Calculated properties

GeSSe (Pc)
functional: r²SCAN0
calculated VBM–CBM gap: 3.7 eV

LiInSe2 (Pna21), -1% biaxial strain in the (010) plane
functional: PBEsol+D3
directionally averaged hole effective mass (harmonic mean): 0.473 mₑ

HfZrS2Se2 (Pm), +1.6% uniaxial strain along [010]
functional: PBE+D3(BJ)
lattice constant a: 5.887 angstrom
unit-cell parameter b: 3.736 angstrom
c-axis lattice parameter: 6.333 angstrom
ρ: 5.862 g/cm³
mean nearest-neighbour (NN) spacing: 2.582 angstrom
shortest Zr–neighbor distance in the first coordination shell: 2.552 angstrom

β-Nb2N (P-31m)
functional: PW91
remark: doubtful
density of states within about 0.2 eV of the Fermi energy: 0.401 states/eV per atom